DFT-r2SCAN gives Fe8As [R-3] a formation energy from the elements of -0.04 eV atom⁻¹.

DFT-PBE predicts that K6Te5 [C2/m] has a volume per atom of 42.7 A^3/atom.

DFT-r2SCAN predicts that Ca2ReTcO6 [R-3] has a computed Eg of 0.95 eV.

DFT-HSE06 predicts that Tm4BeS7 [P63] (remark: 4f levels left out) has a computed Eg of 2.30 eV.